Computed values

Crystal & Symmetry & System & Method & Remark & Result \\
\hline
Ti5Ta & P-62m & Mo substituting for Ta, 1 in 6 & r²SCAN & - & substitution energy 0.21 eV \\
SnGe2C & P-6m2 & neutral Ge vacancy (next to 4 Ge), 32-atom cell & r2SCAN+D3(BJ) & - & calculated gap between filled and empty levels 0.000 eV \\
AuPd5Mg4(110) surface & #123 & 9.1 Å thick film & mBEEF & doubtful & density of states within about 0.2 eV of the Fermi level 0.360 states/eV per atom \\
Rh3La2Ge & #166 & neutral interstitial B atom (B_i), pure-element reservoirs, 24-atom supercell & PBEsol & - & formation energy 1.86 eV \\
RhYPO(101) surface & #129 & 10.5 Å thick film & PBEsol & - & surface energy 1.19 J/m2 \\
YZn12 & C2/m & Ga substituting for Zn (site 3 of 3), 1 in 24 & SOGGA & - & density of states within about 0.4 eV of the Fermi level 0.214 states/eV per atom \\
Ga2Al3P3Sb2 & Imm2 & - & PBEsol & doubtful & electron effective mass 0.37 m_e \\
Bi2CuO4 & P4/ncc & Se substituting for O, 1 in 16 & HSE06 & not the ground state; doubtful: it includes the strain energy of another functional's geometry & substitution energy 2.80 eV \\
Ca2SnO4 (dicalcium stannate) & #74 & Ga-on-Sn substitution (Ga_Sn), 1/4 substitution & TASK & doubtful: the moment doesn't fit the electron count, so bands are partly filled on this k-mesh & net spin moment of the cell 0.889 μB; largest spin moment on one atom 0.142 μB \\
Al2InAsSb2(010) surface & #44 & 19.4 Å thick film & HSE06 & - & calculated smallest direct gap 1.638 eV \\
NbCoAl & I4mm & W substituting for Nb, 1 in 9 & r²SCAN & - & density of states within about 0.4 eV of the Fermi level 0.623 states/eV per atom; spin polarisation near the Fermi level -19.57 %; net spin moment of the cell 11.24 μB; largest spin moment on one atom 1.278 μB \\
LaYbS3 & Cmcm & Sr substituting for La, 1 in 6 & r²SCAN & - & substitution energy 2.33 eV \\
Ca2Ni3GaSi4 & P-4m2 & Sr substituting for Ca, 1 in 8 & r²SCAN & - & density of states within about 0.4 eV of the Fermi level 0.383 states/eV per atom \\
Zn2Ni3W(101) surface & #123 & 5.1 Å thick film & PET-MAD-S 1.6 (machine-learned potential) & - & surface energy 2.31 J/m2 \\
HgCu2GeSTe3 & #8 & - & PET-MAD-S 1.6 (machine-learned potential) & without LO-TO splitting & highest zone-center phonon 308 cm-1 \\
Cd4PdZnPt6Y4 & #8 & - & PET-MAD-S 1.6 (machine-learned potential) & - & shear modulus (Hill average) 34.34 GPa; Young's modulus (Hill average) 92.90 GPa; highest zone-centre vibration of the computed cell 195.3 cm⁻¹; energy of mixing from Y2Pt3PdCd2 and Y2Pt3ZnCd2 in the P3m1 structure -1.779 meV/atom; Poisson's ratio (Hill average) 0.353; longitudinal speed of sound in a polycrystal 3.685 km/s \\
PdIrSi2 & #26 & - & PBEsol & - & density of states within about 0.2 eV of the Fermi level 0.205 states/eV per atom \\
Co8Fe(100) surface & #139 & 3.7 Å thick film & r²SCAN & - & density of states within about 0.2 eV of the Fermi level 0.986 states/eV per atom; spin polarisation near the Fermi level -70.39 %; largest spin moment on one atom 2.763 μB \\
MnAgIn2Te4 & I-42m & Mo substituting for Mn, 1 in 4 & PBEsol & - & substitution energy 1.94 eV \\
MoNb4 & - & film with its surfaces parallel to the (110) planes, ~10 Å thick ({310} of the parent cubic lattice) & PBEsol & - & lattice constant a 3.219 Å; lattice constant b 10.28 Å; mean distance to the nearest neighbour 2.696 Å; height between the outermost atoms 8.784 Å \\
Lu2BiO2 & - & (101) film, about 7 Å thick (on the ordered crystal's own axes), with Sc for the outermost Lu & HSE12+SOC & - & calculated band gap 0.00 eV \\
SnZn2SiN4 & #31 & - & r²SCAN & - & onset of strong absorption (10 per μm) 3.638 eV; reflectance at 589 nm 18.76 %; refractive index at 589 nm 2.520; extinction coefficient at 589 nm 0.134; refractive index at 193 nm 2.710; extinction coefficient at 193 nm 1.031 \\
Ni2PtFe6(100) surface & #12 & 10.5 Å thick film & HSE06 & - & calculated band gap 0.00 eV \\
NaN3 (sodium azide) & #166 & (11-20) surface plane, 10.9 Å thick film & HSE06 & - & electron affinity 0.95 eV \\
Al4InAs3Sb2(010) surface & #8 & 4.2 Å thick film & HSE12 & - & ionization potential 5.90 eV \\
Ga3In5Te2Se6 & #8 & - & HSE06+D3 & - & lattice constant a 17.34 Å; lattice constant b 4.009 Å; lattice constant c 13.84 Å; density 5.253 g/cm³; mean distance to the nearest neighbour 2.569 Å; β of the conventional cell 96.62 ° \\
LaTa2Fe3 & P4/mmm & (110) surface, 6.4 Å film & optPBE-vdW & - & density of states within about 0.2 eV of the Fermi level 1.250 states/eV per atom; spin polarisation near the Fermi level -45.20 %; largest spin moment on one atom 1.502 μB \\
Hf3SSe2Te3 & R3 & sheet, 2 layers & PBEsol & - & calculated band gap 0.00 eV \\
Pt3Co8 & #12 & - & PBEsol & - & density of states within about 0.4 eV of the Fermi level 1.123 states/eV per atom; spin polarisation near the Fermi level -55.00 %; shear modulus (Hill average) 107.2 GPa; Young's modulus (Hill average) 280.7 GPa; largest spin moment on one atom 1.754 μB; Poisson's ratio (Hill average) 0.309 \\
YNbAsO & P4/nmm & (100) surface, 9.8 Å film & LDA & - & work function 3.95 eV \\
Y2Se3 (diyttrium triselenide) & #167 & (10-11) surface plane, 11.7 Å thick film & WC & - & ionization potential 5.51 eV \\
RhIr2Sc4(0001) surface & #166 & 14.6 Å thick film & r2SCAN+rVV10 & - & work function 2.93 eV \\